First-principles data

We ran TASK on a Ge vacancy near the interface of pseudomorphic Si on Si0.75Ge0.25(001) (d = 2.1 Å from interface 1 into Si₀.₇₅Ge₀.₂₅, NN: 4 Si) (remark: one site in one model; shallow levels aren't counted; a nearby site is lower; a lower state of another sort isn't counted) and found that its equilibrium charge state with EF = E_VBM of Si₀.₇₅Ge₀.₂₅ is 0.00 e and its favored charge state under n-type-limit conditions, EF = EC of Si₀.₇₅Ge₀.₂₅ is -2 e. When Au on Si's site with added H near the interface of SiO2 on Si0.75Ge0.25(001) strained to Si (3.6 Å into the Si0.75Ge0.25 from interface 1) is calculated with HSE06 (remark: one site in one model; shallow levels aren't counted), the equilibrium charge state with EF = E_VBM of Si₀.₇₅Ge₀.₂₅ is 0.00 e and the favored charge state under n-type-limit conditions, EF = EC of Si₀.₇₅Ge₀.₂₅ is -2 e. We ran TASK on a Si vacancy near the interface of HfO2/SiO2 on Si0.75Ge0.25(001) strained to Si (7.3 Å into the Si0.75Ge0.25 from interface 1, the upper (001) face of Si0.75Ge0.25 against SiO2, at a site bonded to 2 Ge + 2 Si) (remark: one site in one model; shallow levels aren't counted) and found that its equilibrium charge state with EF = E_VBM of Si₀.₇₅Ge₀.₂₅ is 0.00 e and its favored charge state under n-type-limit conditions, EF = EC of Si₀.₇₅Ge₀.₂₅ is -2 e.